hybrid DFT (HSE06) gives Al2Ni2Ge (No. 164) (remark: without LO-TO splitting) a highest-frequency Γ mode without LO–TO splitting of 369 1/cm.
DFT-PBEsol predicts that gallium(III) arsenate (No. 20) has a VRH shear modulus G of 19.01 GPa, an aggregate Young's modulus Y (VRH) of 41.05 GPa, a Poisson's ratio (Voigt–Reuss–Hill average) of 0.080, an aggregate compressional wave velocity V_P of 3.292 km s⁻¹ and a transverse elastic wave velocity in the polycrystal of 2.225 km s⁻¹.
v2-sregTM predicts that Ca5SrS6 (No. 12) has a calculated lowest direct band-gap energy E_dir of 3.106 eV.
GW (G0W0@PBEsol) predicts that ordered Ga0.6Al0.4As0.6P0.4 (No. 8) has a calculated E_g of 1.88 eV.
DFT-PBEsol predicts that Sc2ZrTiAg8 (I4/mmm) has a net magnetization of 0.07 μB per atom.
DFT-PBEsol gives Sc2ZrZnN (P4/mmm) (remark: without LO-TO splitting) a highest-frequency Γ mode without LO–TO splitting of 569 1/cm.
DFT-PBEsol predicts that MgSr2SbAs (No. 36) has a m_e* of 0.30 m₀.
DFT (r2SCAN) gives AlTiBiLaO6 (No. 146) a V/N of 11.7 Å^3/atom.
DFT-PBEsol gives ordered K0.75Na0.25CN (No. 42) a mean electronic dielectric constant ε_∞ of 2.152 and a n_avg (long-wavelength limit, mean over directions) of 1.467.
optB88-vdW gives Ru2LaGe2 (No. 139) a V/N of 19.4 Å^3/atom.
AM05 gives Sn3SiO8 (Immm) a m_e* of 0.23 m₀.
DFT (LDA) gives Pd2Ta (No. 71) a mean Fermi speed of 5.492 10⁵ m/s.
DFT-PBEsol predicts that Al2Ga3Sc (No. 164) has a bulk modulus of 81 GPa.
DFT (r2SCAN) predicts that CaB2SiO6 (No. 148) (-1% (11-20) biaxial strain) has a low-frequency dielectric constant of 8.3.
DFT-PBEsol gives WLi2OF5 (No. 8) a formation enthalpy of -2.64 eV/atom.
DFT-PBEsol gives Co8Cr (No. 139) (remark: doubtful) a formation enthalpy of 0.03 eV/atom.
mBEEF predicts that ordered Mg0.4Zn0.6S0.8Te0.2 (No. 160) has a m_e* of 0.23 m₀.
hybrid DFT (HSE06) gives FeCoScGe2 (No. 22) (remark: doubtful: a missing or small moment may come from starting with too little spin, or none) a V/N of 14.6 Å^3/atom.
TM predicts that LiPd7 (No. 225) has an electronic DOS in a window of about ±0.2 eV centered on the Fermi energy of 1.469 states/eV per atom.
PET-OMAD-S (machine-learned potential) gives B2Al4P3As3 (No. 156) a V/N of 18.5 Å^3/atom.
DFT (r2SCAN) gives CrSnO2 (P63/mmc) a net magnetization of 0.75 μB per atom.
DFT-PBEsol predicts that InIr2Zr (No. 139) has a formation enthalpy of -0.62 eV/atom.
hybrid DFT (HSE06) gives Mo3S5Se (No. 8) an electronic DOS in a window of about ±0.2 eV centered on the Fermi energy of 0.283 states/eV per atom.
hybrid DFT (HSE06) predicts that Fe2LaC2 (No. 139) has a V/N of 12.2 Å^3/atom.